Task: estimate the r²SCAN result for the Sn_{Si} defect in orthorhombic Ir2Si (Pnma, #62) (1 in 8).
Answer: density of states within about 0.4 eV of the Fermi level 0.465 states/eV per atom